Computed values

| Formula | Case | Method | Result |
|---|---|---|---|
| adsorbed Al(Me-amd)(CH3)2 on RhAl(110) with Al/Rh termination | Me-amd: N,N'-dimethylacetamidinate | rev-vdW-DF2 | d(Al_ads–Rh_surf), shortest 2.60 angstrom; nearest-neighbour distance from adsorbate Al to surface Al 2.97 angstrom; d(N_ads–Al_surf), shortest 1.99 angstrom; d(N_ads–Rh_surf), shortest 2.23 angstrom; maximum Al-C bond length within the adsorbate 2.01 angstrom; maximum C-N bond length within the adsorbate 1.49 angstrom |
| Al(CH3) on Rh(111) | - | rev-vdW-DF2 | d(Al_ads–Rh_surf), shortest 2.47 angstrom; Al-C bond length of the adsorbed species 1.96 angstrom; C-H bond length of the adsorbed species 1.10 angstrom |